First-principles data

| formula | space group | method | remark | volume [Å³/atom] |
|---|---|---|---|---|
| Ti5Pt3 | No. 123 | MACE-MPA-0 (machine-learned potential) | doubtful: it relaxed to a cell whose proportions differ from the given one's by over 8% | 16 |
| Sn3S2Te | No. 71 | DFT-r2SCAN | - | 27 |